Computed values

Crystal, Symmetry, Theory, Result
Li3Zn4Fe3O10, "Pm, No. 6", r2SCAN+U, maximum local magnetic moment 3.73 Bohr magnetons; μ_0M_s 0.00 T; energy of the lowest non-ferromagnetic order relative to the ferromagnetic state -192 meV per magnetic atom
CoFeSiO4, Cc, r2SCAN+U, maximum local magnetic moment 3.35 Bohr magnetons; μ_0M_s 0.00 T; energy of the lowest non-ferromagnetic order relative to the ferromagnetic state -24.9 meV per magnetic atom
Eu3S2F4, "I4/mmm, No. 139", DFT (r2SCAN), maximum local magnetic moment 6.40 Bohr magnetons; μ_0M_s 1.44 T; magnitude of the spin polarisation P at the Fermi energy 100 %; energy of the lowest non-ferromagnetic order relative to the ferromagnetic state 6 meV per magnetic atom
ZnMnFe2O6, "R3, No. 146", DFT (PBE), maximum local magnetic moment 3.52 Bohr magnetons; μ_0M_s 0.00 T; energy of the lowest non-ferromagnetic order relative to the ferromagnetic state -159.3 meV per magnetic atom